{"compound": "HgZnC4N4S4", "space_group": "P1, #1", "system": "neutral N vacancy, pure-element reservoirs, 28-atom supercell", "method": "LDA", "remark": "doubtful: it includes the strain energy of another functional's geometry", "E_f [eV]": 3.18}
{"compound": "Zr2Pd3NiAl2", "space_group": "P3m1, #156", "system": "neutral Ni vacancy, pure-element reservoirs, 32-atom supercell", "method": "r2SCAN", "E_f [eV]": 2.01}
{"compound": "Hf8C4N", "space_group": "R-3m, #166", "method": "r2SCAN", "remark": "doubtful: the average over energy may be far from the value at the Fermi level itself, and can even change the other way", "DOS within ~0.4 eV of E_F [states/eV per atom]": 0.336}
{"compound": "Ba2SI2", "space_group": "C2/m, #12", "method": "HSE06+D3", "remark": "doubtful", "average electron effective mass [m_0]": 0.82}
{"compound": "Y3Ni2CuAl3", "system": "(10-10) slab, slab thickness of about 12 Å, indexed in the ordered cell, Y atoms nearest the surface replaced with Er", "method": "PBEsol", "magnetic moment [μB per atom]": 0.27}
{"compound": "ScCrO4 (110) surface", "space_group": "I4_1/amd, #141", "system": "9.5 Å slab", "method": "MACE-MPA-0 (machine-learned potential)", "surface energy γ [J m⁻²]": 0.57}
{"compound": "GaAl3BAs5 (11-20) surface", "space_group": "R3m, #160", "system": "5.8 Å slab", "method": "r2SCAN", "calculated band gap [eV]": 0.16}
{"compound": "AgGa2Se4", "space_group": "P-42m, #111", "system": "Cd incorporated on the Ag sublattice, 1 out of 4", "method": "SevenNet-l3i5 (machine-learned potential)", "ΔE_sub [eV]": -1.41}
{"compound": "Ru2Ni3Cu2", "space_group": "R3m, #160", "method": "r2SCAN", "remark": "doubtful", "magnetic moment [μB per atom]": 0.31}
{"compound": "IrB", "system": "(100) film, about 8 Å thick, with Co for the outermost Ir", "method": "TM", "magnetic moment [μB per atom]": 0.18}
{"compound": "SrNiCuGa", "space_group": "R3m", "system": "Zn substituting for Cu, 1 in 8", "method": "PBEsol", "DOS within ~0.4 eV of E_F [states/eV per atom]": 0.544}
{"compound": "Y2PtGa8", "space_group": "P4/mmm", "system": "neutral Ga vacancy (site 3 of 3), 33-atom cell", "method": "PBEsol", "DOS within ~0.4 eV of E_F [states/eV per atom]": 0.342}